Within rev-vdW-DF2, MoTiW₂S₈ [P3m1, No. 156] (remark: doubtful: it includes the strain energy of another functional's geometry) is found to have a formation energy of -1.07 eV/atom.